Calculated properties

PW91 gives Cu₃CdO₄ (P3m1, No. 156) a density of states within about 0.2 eV of the Fermi energy of 1.050 states/eV per atom, a spin polarization near EF of -4.67 % and a maximum local spin moment of 0.084 Bohr magnetons.

SevenNet-0 (machine-learned potential) gives BeNaCsF₄ (P6₃, No. 173) a lowest optical-branch frequency at the BZ center (negative for an imaginary mode) of 43.84 cm^-1.

PBE predicts that CaCdGe (P-62m) (on the lattice of CaCdPb) has a theoretical E_gap of 0.00 eV.

PBE gives ZrHfSiGeO₈ (I4̄m2, No. 119) a cell length a of 6.702 Å, a lattice constant c of 6.161 Å, a density of 5.981 g/cm3, an average nearest-neighbor distance of 1.774 Å, a distance from oxygen to the closest atom in its first coordination shell of 1.649 Å and a longest O bond length in the first coordination shell of 1.753 Å.